Calculated properties

gallium arsenide/In<sub>0.0625</sub>Al<sub>0.1875</sub>Ga<sub>0.75</sub>As<sub>0.875</sub>Sb<sub>0.125</sub>, (001) orientation, at the in-plane lattice constant of GaAs by HSE06+SOC → electron barrier from the first layer into the second 0.0970 eV, hole barrier from the first layer into the second -0.152 eV, calculated first layer's gap 1.30 eV, calculated second layer's gap 1.25 eV
gallium arsenide/InGaAs (In content 12.5%), (001) orientation, at the in-plane lattice constant of In<sub>0.0625</sub>Al<sub>0.9375</sub>As by HSE06+SOC → electron barrier from the first layer into the second -0.143 eV, hole barrier from the first layer into the second -0.00296 eV, calculated first layer's gap 1.20 eV, calculated second layer's gap 1.06 eV
zinc selenide/HgZnSe (Hg content 6.25%), (001) orientation, at the in-plane lattice constant of GaAs by HSE06+SOC → electron barrier from the first layer into the second -0.170 eV, hole barrier from the first layer into the second -0.0750 eV, calculated first layer's gap 2.32 eV, calculated second layer's gap 2.07 eV
Sr<sub>0.5</sub>Pb<sub>0.5</sub>SnO<sub>3</sub>/strontium stannate, (001) orientation, at the in-plane lattice constant of Ba<sub>0.5</sub>Ca<sub>0.5</sub>HfO<sub>3</sub> by a dielectric-dependent hybrid+SOC (remark: this method failed a lab check: barrier for electrons) → electron barrier from the first layer into the second -0.137 eV
In<sub>0.4375</sub>Ga<sub>0.5625</sub>As<sub>0.5625</sub>P<sub>0.4375</sub>/AlGaAs (Al content 50%), (001) orientation, at the in-plane lattice constant of In<sub>0.4375</sub>Ga<sub>0.5625</sub>As<sub>0.5625</sub>P<sub>0.4375</sub> by HSE06+SOC → electron barrier from the first layer into the second 0.505 eV, hole barrier from the first layer into the second 0.0549 eV, calculated first layer's gap 1.22 eV, calculated second layer's gap 1.78 eV
β-(Al<sub>0.625</sub>Ga<sub>0.375</sub>)<sub>2</sub>O<sub>3</sub>/β-Ga<sub>2</sub>O<sub>3</sub>, (001) orientation, at the in-plane lattice constant of β-Al<sub>0.5</sub>Ga<sub>1.5</sub>O<sub>3</sub> by a dielectric-dependent hybrid+SOC → electron barrier from the first layer into the second -1.14 eV, calculated first layer's gap 6.49 eV, calculated second layer's gap 5.15 eV
In<sub>0.125</sub>Al<sub>0.875</sub>P<sub>0.6875</sub>Sb<sub>0.3125</sub>/germanium, (110) orientation, at the in-plane lattice constant of AlAs<sub>0.875</sub>Sb<sub>0.125</sub> by HSE06+SOC (remark: this method failed a lab check: barrier for electrons) → electron barrier from the first layer into the second -0.144 eV
Sr<sub>0.5</sub>Pb<sub>0.5</sub>Hf<sub>0.75</sub>Sn<sub>0.25</sub>O<sub>3</sub>/strontium hafnate, (001) orientation, at the in-plane lattice constant of SrHfO<sub>3</sub> by a dielectric-dependent hybrid+SOC (remark: this method failed a lab check: barrier for electrons) → electron barrier from the first layer into the second 0.973 eV
In<sub>0.3125</sub>Al<sub>0.125</sub>Ga<sub>0.5625</sub>As/InAlAs (In content 75%), (001) orientation, at the in-plane lattice constant of In<sub>0.25</sub>Al<sub>0.75</sub>As by HSE06+SOC → electron barrier from the first layer into the second -0.0622 eV, hole barrier from the first layer into the second -0.0623 eV, calculated first layer's gap 1.02 eV, calculated second layer's gap 0.899 eV
GaAsSb (Sb content 31.25%)/Al<sub>0.9375</sub>Ga<sub>0.0625</sub>As<sub>0.6875</sub>Sb<sub>0.3125</sub>, (001) orientation, at the in-plane lattice constant of GaAs by HSE06+SOC → electron barrier from the first layer into the second -0.0133 eV, hole barrier from the first layer into the second 0.409 eV, calculated first layer's gap 0.909 eV, calculated second layer's gap 1.30 eV
InAlP (In content 93.75%)/InGaAs (In content 56.25%), (001) orientation, at the in-plane lattice constant of InP by HSE06+SOC → electron barrier from the first layer into the second -0.413 eV, hole barrier from the first layer into the second -0.469 eV, calculated first layer's gap 1.48 eV, calculated second layer's gap 0.601 eV
MgZnO (Mg content 25%)/MgZnO (Mg content 12.5%), (0001) orientation, at the in-plane lattice constant of GaN by HSE06+SOC → electron barrier from the first layer into the second -0.187 eV, calculated first layer's gap 3.02 eV, calculated second layer's gap 2.73 eV